amorphous Ti67Ge33 oxide by r2SCAN+rVV10 (remark: a learned potential made the glass) -> isochoric specific heat capacity from harmonic phonons at 500 K 0.737 J/g·K, isochoric specific heat capacity from harmonic phonons at 600 K 0.768 J/g·K
amorphous Ta0.73La0.27O2.23 by r2SCAN+rVV10 (remark: a learned potential made the glass) -> isochoric specific heat capacity from harmonic phonons at 500 K 0.349 J/g·K, isochoric specific heat capacity from harmonic phonons at 600 K 0.360 J/g·K
amorphous Si70Ge20Sr10 oxide by r2SCAN+rVV10 (remark: a learned potential made the glass) -> isochoric specific heat capacity from harmonic phonons at 100 K 0.243 J/g·K, isochoric specific heat capacity from harmonic phonons at 150 K 0.366 J/g·K, isochoric specific heat capacity from harmonic phonons at 200 K 0.467 J/g·K, isochoric specific heat capacity from harmonic phonons at 250 K 0.550 J/g·K, isochoric specific heat capacity from harmonic phonons at 300 K 0.620 J/g·K, isochoric specific heat capacity from harmonic phonons at 400 K 0.724 J/g·K
amorphous Sb0.53Te0.47 by r2SCAN+rVV10 (remark: a learned potential made the glass) -> isochoric specific heat capacity from harmonic phonons at 100 K 0.170 J/g·K, isochoric specific heat capacity from harmonic phonons at 150 K 0.185 J/g·K, isochoric specific heat capacity from harmonic phonons at 200 K 0.192 J/g·K, isochoric specific heat capacity from harmonic phonons at 250 K 0.195 J/g·K, isochoric specific heat capacity from harmonic phonons at 300 K 0.196 J/g·K, isochoric specific heat capacity from harmonic phonons at 400 K 0.198 J/g·K
amorphous Zn0.49Sn0.29Al0.12Ga0.1O1.4 by r2SCAN+rVV10 (remark: a learned potential made the glass) -> isochoric specific heat capacity from harmonic phonons at 500 K 0.539 J/g·K, isochoric specific heat capacity from harmonic phonons at 600 K 0.557 J/g·K
amorphous Ag0.21Sb0.07S0.72 by r2SCAN+rVV10 (remark: a learned potential made the glass) -> isochoric specific heat capacity from harmonic phonons at 500 K 0.443 J/g·K, isochoric specific heat capacity from harmonic phonons at 600 K 0.448 J/g·K
amorphous As0.13Sb0.31Se0.56 by r2SCAN+rVV10 (remark: a learned potential made the glass) -> isochoric specific heat capacity from harmonic phonons at 100 K 0.205 J/g·K, isochoric specific heat capacity from harmonic phonons at 150 K 0.236 J/g·K, isochoric specific heat capacity from harmonic phonons at 200 K 0.250 J/g·K, isochoric specific heat capacity from harmonic phonons at 250 K 0.258 J/g·K, isochoric specific heat capacity from harmonic phonons at 300 K 0.262 J/g·K, isochoric specific heat capacity from harmonic phonons at 400 K 0.266 J/g·K
amorphous In2O3–SnO2–ZnO (69.1 mol% In2O3, 14.1 mol% SnO2, 16.7 mol% ZnO) by r2SCAN+rVV10 (remark: a learned potential made the glass) -> isochoric specific heat capacity from harmonic phonons at 500 K 0.423 J/g·K, isochoric specific heat capacity from harmonic phonons at 600 K 0.435 J/g·K
amorphous Ti0.57Hf0.26Ta0.17O2.085 by r2SCAN+rVV10 (remark: a learned potential made the glass) -> isochoric specific heat capacity from harmonic phonons at 500 K 0.492 J/g·K, isochoric specific heat capacity from harmonic phonons at 600 K 0.510 J/g·K
amorphous Co62Cr20Si18 by DFT-r2SCAN (remark: a learned potential made the glass; some cells are partly ordered) -> isochoric specific heat capacity from harmonic phonons at 100 K 0.239 J/g·K, isochoric specific heat capacity from harmonic phonons at 150 K 0.334 J/g·K, isochoric specific heat capacity from harmonic phonons at 200 K 0.385 J/g·K, isochoric specific heat capacity from harmonic phonons at 250 K 0.415 J/g·K, isochoric specific heat capacity from harmonic phonons at 300 K 0.433 J/g·K, isochoric specific heat capacity from harmonic phonons at 400 K 0.452 J/g·K
amorphous Ga–S (30 at.% Ga and 70 at.% S) by r2SCAN+rVV10 (remark: a learned potential made the glass) -> isochoric specific heat capacity from harmonic phonons at 500 K 0.549 J/g·K, isochoric specific heat capacity from harmonic phonons at 600 K 0.557 J/g·K
amorphous Sn0.5Ge0.28W0.17Al0.05O2.145 by r2SCAN+rVV10 (remark: a learned potential made the glass) -> isochoric specific heat capacity from harmonic phonons at 500 K 0.466 J/g·K, isochoric specific heat capacity from harmonic phonons at 600 K 0.485 J/g·K
amorphous La0.53Hf0.47O1.735 by r2SCAN+rVV10 (remark: a learned potential made the glass) -> isochoric specific heat capacity from harmonic phonons at 100 K 0.143 J/g·K, isochoric specific heat capacity from harmonic phonons at 150 K 0.203 J/g·K, isochoric specific heat capacity from harmonic phonons at 200 K 0.246 J/g·K, isochoric specific heat capacity from harmonic phonons at 250 K 0.277 J/g·K, isochoric specific heat capacity from harmonic phonons at 300 K 0.298 J/g·K, isochoric specific heat capacity from harmonic phonons at 400 K 0.324 J/g·K
amorphous P0.08Se0.92 by r2SCAN+rVV10 (remark: a learned potential made the glass) -> isochoric specific heat capacity from harmonic phonons at 500 K 0.325 J/g·K, isochoric specific heat capacity from harmonic phonons at 600 K 0.327 J/g·K
amorphous Zr0.63Si0.29Y0.08O1.96 by r2SCAN+rVV10 (remark: a learned potential made the glass) -> isochoric specific heat capacity from harmonic phonons at 100 K 0.192 J/g·K, isochoric specific heat capacity from harmonic phonons at 150 K 0.301 J/g·K, isochoric specific heat capacity from harmonic phonons at 200 K 0.388 J/g·K, isochoric specific heat capacity from harmonic phonons at 250 K 0.453 J/g·K, isochoric specific heat capacity from harmonic phonons at 300 K 0.503 J/g·K, isochoric specific heat capacity from harmonic phonons at 400 K 0.571 J/g·K
amorphous Fe0.63Co0.13Hf0.1B0.14 by DFT-r2SCAN (remark: a learned potential made the glass) -> isochoric specific heat capacity from harmonic phonons at 500 K 0.379 J/g·K, isochoric specific heat capacity from harmonic phonons at 600 K 0.385 J/g·K
amorphous W0.77Zr0.13B0.1 by DFT-r2SCAN (remark: a learned potential made the glass) -> isochoric specific heat capacity from harmonic phonons at 500 K 0.156 J/g·K, isochoric specific heat capacity from harmonic phonons at 600 K 0.158 J/g·K
amorphous La0.46Hf0.31Al0.23O1.655 by r2SCAN+rVV10 (remark: a learned potential made the glass) -> isochoric specific heat capacity from harmonic phonons at 100 K 0.154 J/g·K, isochoric specific heat capacity from harmonic phonons at 150 K 0.222 J/g·K, isochoric specific heat capacity from harmonic phonons at 200 K 0.273 J/g·K, isochoric specific heat capacity from harmonic phonons at 250 K 0.311 J/g·K, isochoric specific heat capacity from harmonic phonons at 300 K 0.338 J/g·K, isochoric specific heat capacity from harmonic phonons at 400 K 0.373 J/g·K
amorphous SiMgOxNy (Si:Mg = 94:6, O:N = 27:73) by r2SCAN+rVV10 (remark: a learned potential made the glass) -> isochoric specific heat capacity from harmonic phonons at 100 K 0.182 J/g·K, isochoric specific heat capacity from harmonic phonons at 150 K 0.335 J/g·K, isochoric specific heat capacity from harmonic phonons at 200 K 0.476 J/g·K, isochoric specific heat capacity from harmonic phonons at 250 K 0.599 J/g·K, isochoric specific heat capacity from harmonic phonons at 300 K 0.703 J/g·K, isochoric specific heat capacity from harmonic phonons at 400 K 0.860 J/g·K
amorphous Zr77Al23 oxynitride with 28% N by r2SCAN+rVV10 (remark: a learned potential made the glass) -> isochoric specific heat capacity from harmonic phonons at 100 K 0.174 J/g·K, isochoric specific heat capacity from harmonic phonons at 150 K 0.280 J/g·K, isochoric specific heat capacity from harmonic phonons at 200 K 0.364 J/g·K, isochoric specific heat capacity from harmonic phonons at 250 K 0.428 J/g·K, isochoric specific heat capacity from harmonic phonons at 300 K 0.476 J/g·K, isochoric specific heat capacity from harmonic phonons at 400 K 0.537 J/g·K
amorphous As0.12Te0.5Se0.38 by r2SCAN+rVV10 (remark: a learned potential made the glass) -> isochoric specific heat capacity from harmonic phonons at 100 K 0.193 J/g·K, isochoric specific heat capacity from harmonic phonons at 150 K 0.216 J/g·K, isochoric specific heat capacity from harmonic phonons at 200 K 0.227 J/g·K, isochoric specific heat capacity from harmonic phonons at 250 K 0.232 J/g·K, isochoric specific heat capacity from harmonic phonons at 300 K 0.235 J/g·K, isochoric specific heat capacity from harmonic phonons at 400 K 0.238 J/g·K
amorphous Ta0.6Nb0.3Y0.1O2.4 by r2SCAN+rVV10 (remark: a learned potential made the glass) -> isochoric specific heat capacity from harmonic phonons at 100 K 0.149 J/g·K, isochoric specific heat capacity from harmonic phonons at 150 K 0.219 J/g·K, isochoric specific heat capacity from harmonic phonons at 200 K 0.272 J/g·K, isochoric specific heat capacity from harmonic phonons at 250 K 0.313 J/g·K, isochoric specific heat capacity from harmonic phonons at 300 K 0.343 J/g·K, isochoric specific heat capacity from harmonic phonons at 400 K 0.383 J/g·K
amorphous As44Si20Se36 by r2SCAN+rVV10 (remark: a learned potential made the glass) -> isochoric specific heat capacity from harmonic phonons at 100 K 0.222 J/g·K, isochoric specific heat capacity from harmonic phonons at 150 K 0.277 J/g·K, isochoric specific heat capacity from harmonic phonons at 200 K 0.309 J/g·K, isochoric specific heat capacity from harmonic phonons at 250 K 0.328 J/g·K, isochoric specific heat capacity from harmonic phonons at 300 K 0.340 J/g·K, isochoric specific heat capacity from harmonic phonons at 400 K 0.353 J/g·K
amorphous Co0.71Mo0.05B0.24 by DFT-r2SCAN (remark: a learned potential made the glass) -> isochoric specific heat capacity from harmonic phonons at 500 K 0.475 J/g·K, isochoric specific heat capacity from harmonic phonons at 600 K 0.484 J/g·K
amorphous Ge0.15Sb0.54Se0.31 by r2SCAN+rVV10 (remark: a learned potential made the glass) -> isochoric specific heat capacity from harmonic phonons at 100 K 0.190 J/g·K, isochoric specific heat capacity from harmonic phonons at 150 K 0.217 J/g·K, isochoric specific heat capacity from harmonic phonons at 200 K 0.229 J/g·K, isochoric specific heat capacity from harmonic phonons at 250 K 0.235 J/g·K, isochoric specific heat capacity from harmonic phonons at 300 K 0.238 J/g·K, isochoric specific heat capacity from harmonic phonons at 400 K 0.242 J/g·K
amorphous Ta0.44Zr0.33Al0.23O2.105 by r2SCAN+rVV10 (remark: a learned potential made the glass) -> isochoric specific heat capacity from harmonic phonons at 100 K 0.147 J/g·K, isochoric specific heat capacity from harmonic phonons at 150 K 0.226 J/g·K, isochoric specific heat capacity from harmonic phonons at 200 K 0.289 J/g·K, isochoric specific heat capacity from harmonic phonons at 250 K 0.338 J/g·K, isochoric specific heat capacity from harmonic phonons at 300 K 0.374 J/g·K, isochoric specific heat capacity from harmonic phonons at 400 K 0.423 J/g·K
amorphous HfOxNy (O:N = 54:46) by r2SCAN+rVV10 (remark: a learned potential made the glass) -> isochoric specific heat capacity from harmonic phonons at 500 K 0.288 J/g·K, isochoric specific heat capacity from harmonic phonons at 600 K 0.297 J/g·K
amorphous SiZrOxNy (Si:Zr = 84:16, O:N = 71:29) by r2SCAN+rVV10 (remark: a learned potential made the glass) -> isochoric specific heat capacity from harmonic phonons at 100 K 0.211 J/g·K, isochoric specific heat capacity from harmonic phonons at 150 K 0.343 J/g·K, isochoric specific heat capacity from harmonic phonons at 200 K 0.457 J/g·K, isochoric specific heat capacity from harmonic phonons at 250 K 0.554 J/g·K, isochoric specific heat capacity from harmonic phonons at 300 K 0.635 J/g·K, isochoric specific heat capacity from harmonic phonons at 400 K 0.756 J/g·K
amorphous Ge49S37Se14 by r2SCAN+rVV10 (remark: a learned potential made the glass) -> isochoric specific heat capacity from harmonic phonons at 100 K 0.258 J/g·K, isochoric specific heat capacity from harmonic phonons at 150 K 0.325 J/g·K, isochoric specific heat capacity from harmonic phonons at 200 K 0.361 J/g·K, isochoric specific heat capacity from harmonic phonons at 250 K 0.381 J/g·K, isochoric specific heat capacity from harmonic phonons at 300 K 0.394 J/g·K, isochoric specific heat capacity from harmonic phonons at 400 K 0.407 J/g·K
amorphous Ge0.24Te0.21Se0.55 by r2SCAN+rVV10 (remark: a learned potential made the glass) -> isochoric specific heat capacity from harmonic phonons at 100 K 0.201 J/g·K, isochoric specific heat capacity from harmonic phonons at 150 K 0.237 J/g·K, isochoric specific heat capacity from harmonic phonons at 200 K 0.255 J/g·K, isochoric specific heat capacity from harmonic phonons at 250 K 0.265 J/g·K, isochoric specific heat capacity from harmonic phonons at 300 K 0.270 J/g·K, isochoric specific heat capacity from harmonic phonons at 400 K 0.276 J/g·K
amorphous Ga68In25Zn7 oxide by r2SCAN+rVV10 (remark: a learned potential made the glass) -> isochoric specific heat capacity from harmonic phonons at 100 K 0.194 J/g·K, isochoric specific heat capacity from harmonic phonons at 150 K 0.284 J/g·K, isochoric specific heat capacity from harmonic phonons at 200 K 0.354 J/g·K, isochoric specific heat capacity from harmonic phonons at 250 K 0.407 J/g·K, isochoric specific heat capacity from harmonic phonons at 300 K 0.447 J/g·K, isochoric specific heat capacity from harmonic phonons at 400 K 0.498 J/g·K
amorphous Zr0.5Bi0.4Nb0.1O1.85 by r2SCAN+rVV10 (remark: a learned potential made the glass) -> isochoric specific heat capacity from harmonic phonons at 500 K 0.384 J/g·K, isochoric specific heat capacity from harmonic phonons at 600 K 0.395 J/g·K